DFT results

When CsMgSb (P4/nmm) is calculated with PBEsol, the heat of formation is -0.60 eV/atom.

When Cd2Zn3S4Te (R3m) is calculated with r2SCAN, the heat of formation is -0.77 eV/atom.

We ran PBEsol on Co2 Ge2 Zn1 (P-3m1) and found that its heat of formation is -0.20 eV/atom.

We ran SevenNet-0+D3(BJ) (machine-learned potential) on F2 O6 P2 Te1 (P-3) and found that its heat of formation is -1.98 eV/atom.

When Mo2 Ta2 W1 (I4mm) is calculated with HSE06 (remark: doubtful: it includes the strain energy of another functional's geometry), the heat of formation is -0.19 eV/atom.

When Hf2 S2 Se4 Sn1 (P3m1) is calculated with r²SCAN+D3(BJ)-ATM, the heat of formation is -1.26 eV/atom.

When Ag1 In2 (P4/nmm) is calculated with r²SCAN+SOC (remark: doubtful: it includes the strain energy of another functional's geometry), the heat of formation is 0.00 eV/atom.

When Ca2 F2 Li2 Se1 Te1 (P4mm) is calculated with r2SCAN, the heat of formation is -2.57 eV/atom.

We ran optB88-vdW on CsKH2 (R3m) and found that its heat of formation is -0.29 eV/atom.

We ran RPA@r²SCAN on Ag1 Au1 S2 (C2/m) and found that its heat of formation is -0.10 eV/atom.

We ran LDA on As1 Ge1 Ti1 (P4/nmm) (remark: doubtful: it includes the strain energy of another functional's geometry) and found that its heat of formation is -0.63 eV/atom.

We ran TPSS on ordered PdIn0.5Al0.5 (P4/mmm) and found that its heat of formation is -0.71 eV/atom.